formula & space group & functional & density of states within about 0.2 eV of the Fermi energy [states/eV per atom] \\
\hline
tetragonal Nb5Ir4Pd & P4/mmm & DFT (LDA) & 0.825 \\